{"compound": "triclinic HfTi3CN2", "space_group": "P1", "system": "uniaxially strained by -2.4% along [100]", "method": "r²SCAN", "first-shell C bond distance (max.) [Å]": 2.218, "mean transverse strain ε_trans [%]": 0.601}
{"compound": "tetragonal LuNiGa5", "space_group": "P4/mmm", "system": "biaxially strained by +4.5% in the (001) plane", "method": "GGA-PBEsol", "D(E) averaged from about 0.2 eV below to about 0.2 eV above E_F [states/eV per atom]": 0.393, "strain-induced change in total energy [meV atom⁻¹]": 32.77, "mean in-plane stress σ_∥ (positive = tensile) [GPa]": 6.620}
{"compound": "cubic magnesium orthogermanate", "space_group": "Fd-3m", "system": "at p = 7.5 GPa", "method": "HSE", "electron band mass [m0]": 0.36}
{"compound": "orthorhombic Co2Ir3Al4", "space_group": "Pmmm", "method": "GGA-PBEsol", "E_f [eV atom⁻¹]": -0.26}